ordered In$_{0.75}$Ga$_{0.25}$S (Cm) was studied in PBE+D3(BJ), where its unit-cell edge length a equals 16.09 Å, its b-axis lattice constant equals 3.801 Å, its c equals 6.610 Å, its ρ equals 4.499 g/cm3, its mean NN distance equals 2.457 Å and its cell angle beta (conventional cell) equals 97.91 degrees.
Within LDA, a two-dimensional crystal of 4H-cadmium iodide (2 layers) is found to have an electron affinity (EA) of 4.13 eV.
Bi$_{\mathrm{Mg}}$ in periclase (magnesium oxide) (6.25% Bi) was studied in HSE06 (remark: doubtful: the moment doesn't fit the electron count, so bands are partly filled on this k-mesh), where its calculated widest gap in the density of states around E$_{F}$ equals 4.575 eV, its calculated gap between the highest occupied and lowest unoccupied levels equals 0.000 eV, its net spin magnetic moment per cell equals 0.752 μB and its maximum site-projected spin moment equals 0.185 μB. As measured, undoped MgO (cubic, Fm-3m) has a band gap of 7.5 eV.
Within PBE+D3(BJ), a neutral Cd vacancy (next to 4 Se) in Mg2Cd2Se3Te (P3m1) (32-atom cell) (remark: doubtful: the moment doesn't fit the electron count, so bands are partly filled on this k-mesh) is found to have a net spin magnetic moment per cell of 0.919 μB and a maximum site-projected spin moment of 0.156 μB.